Computed values

With r2SCAN meta-GGA, we obtain for BaCu₂O₂ in I4₁/amd a mean Bader basin volume V_Bader of Ba of 23.7 Å³, a mean Bader basin volume V_Bader of Cu of 15.9 Å³ and a mean Bader basin volume V_Bader of O of 13.4 Å³.